Simulation summary

With r²SCAN, we obtain for PbRe2O6 (R-3m, #166) (non-spin-polarized) an average volume per atom of 13.1 A^3/atom.

Calculations on CoGaGe2 (Cmcm) with r²SCAN yield an average volume per atom of 14.9 A^3/atom.